Within PBEsol, the (010) surface of V2Se3 in P21/m (11.4 Å film) is found to have a mean nearest-neighbor separation of 2.375 Å, a separation of the film's two opposite outermost atomic planes of 10.61 Å and a shortest interatomic distance of 2.279 Å.
Within SOGGA, LaCo2P2(100) surface in P4/nmm, #129 (8.0 Å thick film) (remark: doubtful: it includes the strain energy of another functional's geometry) is found to have a specific surface energy of 1.54 J/m².
Within r²SCAN, ordered Ta0.8Nb0.2Mo(110) surface in P4/mmm, #123 (6.8 Å thick film) is found to have a specific surface energy of 2.96 J/m².
Within HSE06, Al3In9P2Sb10 in Cm, #8 is found to have a theoretical bandgap of 0.64 eV.
Within r²SCAN, Cu-site Se (site 1 of 2) in Cu3AsS4 in I-42m, #121 (1 in every 12 substituted) is found to have an energy of substitution of 2.41 eV.
BaPd4Ge4(101) surface in I4/m, #87 (8.3 Å thick film) was studied in PBEsol, where its near-Fermi-level density of states (DOS, window half-width ≈ 0.2 eV) equals 0.397 states/eV per atom.
The (10-10) surface of Hf3Ir2CuAl3 in P-62m (12.4 Å film) was studied in PBEsol, where its electron work function equals 4.21 eV.
Gd4RhIn in F-43m was studied in PBEsol, where its elastic tensor component C44 equals 26.40 GPa, its largest atomic spin magnetic moment equals 7.159 μB and its Poisson's ratio νH in the Hill approximation equals 0.307.
A sheet of NbMoSe4 in C2/m (2 layers) was studied in LDA, where its electron work function equals 5.83 eV.
Within r2SCAN+rVV10, a sheet of NiSe in P-3m1 (4 layers) is found to have a cleaving energy of 0.41 J/m².
Within MACE-MPA-0 (machine-learned potential), neutral Al on the Co site (site 3 of 3) in IrCo3Al4 in P4/mmm, #123 (supercell size: 32 atoms, reference: pure elements) is found to have a defect formation enthalpy ΔHf of 1.79 eV.
Within OFR2, Mg-site Al in BaMg2Si2 in I4/mmm, #139 (1 in every 10 substituted) (remark: doubtful: it includes the strain energy of another functional's geometry) is found to have an energy of substitution of 0.27 eV.